{"formula": "ScTaNb4", "sg": "P-1, #2", "xc": "r²SCAN", "energy of formation [eV/atom]": 0.10}
{"formula": "K5H3S5O14", "sg": "C2/m, #12", "xc": "r²SCAN", "energy of formation [eV/atom]": -1.58}
{"formula": "RbTlAgI3", "sg": "P21/m", "xc": "r2SCAN+rVV10", "energy of formation [eV/atom]": -0.87}
{"formula": "Pt5TlAs", "sg": "P4/mmm, #123", "xc": "r²SCAN", "energy of formation [eV/atom]": -0.18}
{"formula": "C28H32Cl2MnN8O2", "sg": "P-1, #2", "xc": "r2SCAN+rVV10", "energy of formation [eV/atom]": -0.17}
{"formula": "Ca3Mg2In3", "sg": "Immm", "xc": "r²SCAN", "energy of formation [eV/atom]": -0.39}
{"formula": "CaLaCu2Ge4", "sg": "Amm2, #38", "xc": "r²SCAN", "energy of formation [eV/atom]": -0.56}
{"formula": "Cu8Se3S3", "sg": "R-3m", "xc": "r²SCAN", "energy of formation [eV/atom]": -0.16}
{"formula": "NdAuSb2", "sg": "P4/nmm, #129", "xc": "r2SCAN+rVV10", "energy of formation [eV/atom]": -0.81}
{"formula": "SrLa3Al2", "sg": "Pmc21, #26", "xc": "r²SCAN", "energy of formation [eV/atom]": -0.26}
{"formula": "CeNi4Cd", "sg": "F-43m, #216", "xc": "r²SCAN", "energy of formation [eV/atom]": -0.31}
{"formula": "Au2AgIn", "sg": "Pmmn, #59", "xc": "r²SCAN", "energy of formation [eV/atom]": -0.16}